According to DFT (PBEsol), TaCr2Mn (F-43m) has a bulk modulus K of 260 GPa.
According to DFT (PBEsol), Mo₆Sn₂O (P-3m1, #164) has a lowest zone-center optical phonon frequency (negative if imaginary) of 82.95 cm-1.
At the PET-MAD-S 1.6 (machine-learned potential) level, Sr₆Cu₂AuBi₃ (Immm, #71) (remark: without LO-TO splitting) shows a highest phonon wavenumber at q = 0 (without LO–TO splitting) of 125 cm-1.
At the PET-MAD-S 1.6 (machine-learned potential) level, Mg₃Hf₄Zr₂ (P-1, #2) (at 4 GPa) shows a mean atomic volume of 22 Å^3/atom.
According to PET-MAD-S 1.6 (machine-learned potential), BaIn₂Ga₂ (I4/mmm, #139) (+2.4% biaxial strain in the (110) plane) (remark: without LO-TO splitting) has a highest phonon wavenumber at q = 0 (without LO–TO splitting) of 185 cm-1.
At the PET-OMat-S (machine-learned potential) level, Mg₃TeS₂ (Cmc2₁, #36) shows a formation energy from the elements of -1.2 eV atom⁻¹.
According to HSE06+D3(BJ), Lu₂S₂BrI (Pmm2, #25) has a formation energy from the elements of -2.3 eV atom⁻¹.
At the DFT (r2SCAN) level, Mg₂HgZnTe₄ (R3m, #160) shows a formation energy from the elements of -0.7 eV atom⁻¹.
At the DFT (PBEsol) level, CsHgBiBr₃Cl₃ (P1, #1) (remark: doubtful: it relaxed to a cell whose proportions differ from the given one's by over 8%) shows an elastic-constant Debye temperature TD of 87.56 K and an orientationally averaged effective hole mass (harmonic average) of 4.498 m_e.
According to DFT (PBEsol), PbGe2 (Imm2) (on the lattice of SnGe2) has a N(E) within ~0.2 eV of EF of 0.118 states/eV per atom.
According to LAK, CaBeSbH (P3m1, #156) has a mean atomic volume of 18 Å^3/atom.
According to optB88-vdW, Pb₃HgSe₃Te (R3m, #160) has a formation energy from the elements of -0.4 eV atom⁻¹.
According to r²SCAN+D3(BJ), Bi₄SSeTe₄ (Pm, #6) has a mean atomic volume of 32 Å^3/atom.
According to DFT (PBEsol), Ti2V2C3N (Cmmm) has a calculated electronic band gap of 0.0 eV.
At the r²SCAN+D3(BJ) level, TaPt2SeS4Te (Cm) shows a mean atomic volume of 21 Å^3/atom.
According to rev-vdW-DF2, Cs₂AgAlCl₆ (Fm-3m, #225) has a mean atomic volume of 27 Å^3/atom.
According to DFT (r2SCAN), In₅GaP₄Sb₂ (C222, #21) has a lowest zone-center optical phonon frequency (negative if imaginary) of 46.69 cm-1.
According to PET-OMat-S (machine-learned potential), CdSnSTe (Cm, #8) has a maximum zone-centre phonon frequency ω_max of the modelled cell of 244.6 cm-1.
According to DFT (PBEsol), NbCo2Ni (P4/mmm) has a formation energy from the elements of -0.2 eV atom⁻¹.
At the r²SCAN+D3(BJ)-ATM+SOC level, SrCaAu2Al2 (P-3m1) shows a mean atomic volume of 23 Å^3/atom.
At the SevenNet-0 (machine-learned potential) level, Ca₃ZnAl₃In₂ (P-62m, #189) shows a lowest zone-center optical phonon frequency (negative if imaginary) of 71.41 cm-1.
When TaTe2 (monoclinic, C2/m) is measured, the density is 9.4 g/cm³ (298 K). According to r²SCAN+rVV10, TaTe₂ (R3m, #160) has a unit-cell edge length a of 3.686 Å, a unit-cell edge length c of 20.89 Å, a volumetric mass density of 8.841 g/cm³ and a mean NN distance of 2.793 Å.
At the DFT (r2SCAN) level, Hf₃SeS₂ (Cmcm, #63) shows a volumetric mass density of 10.60 g/cm³, a mean NN distance of 2.623 Å, a unit-cell edge length a of 10.12 Å, a cell parameter along the b axis of 5.849 Å, a unit-cell edge length c of 7.181 Å and an average distance between Se and its 6 nearest neighbours of 2.687 Å.
According to GFN1-xTB (tight binding), In₂Ga₂P₃As (P-4m2, #115) has a mean atomic volume of 24 Å^3/atom.
According to optB88-vdW, LaPdAg₂ (R3m, #160) has a mean atomic volume of 22 Å^3/atom.
At the hybrid DFT (HSE06) level, TiAu₄ (I4/m, #87) shows a formation energy from the elements of -0.3 eV atom⁻¹.
At the DFT (r2SCAN) level, Ti₈Mo₂NiPd (I4/mmm, #139) shows a volumetric mass density of 6.530 g/cm³, a mean NN distance of 2.689 Å, a unit-cell edge length a of 4.442 Å, a unit-cell edge length c of 19.07 Å and an average distance from the Pd site to its 8 nearest neighbors of 2.689 Å.
At the DFT (r2SCAN) level, KNa₂SbS₂Se₂ (Fmm2, #42) shows a mean atomic volume of 27 Å^3/atom.
According to HISS, CaRhN (P4₂/mmc, #131) has a N(E) within ~0.2 eV of EF of 0.264 states/eV per atom, an isotropic shear modulus μ (Hill approximation) of 57.32 GPa, a VRH Young's modulus of 147.2 GPa, a c11 of 403.7 GPa, a c12 of 57.92 GPa and a c13 of 63.18 GPa.
According to DFT (r2SCAN), Rb2SnZn2Te4 (C2/m) (remark: doubtful) has an orientationally averaged effective hole mass (harmonic average) of 0.728 m_e.
According to DFT (PBEsol), LiBa₂NbO₆ (Fm-3m, #225) (remark: without LO-TO splitting) has a highest phonon wavenumber at q = 0 (without LO–TO splitting) of 695 cm-1.
At the PBEsol+D3(BJ) level, KLaBaF₆ (P3, #143) (remark: doubtful) shows a mean atomic volume of 16 Å^3/atom.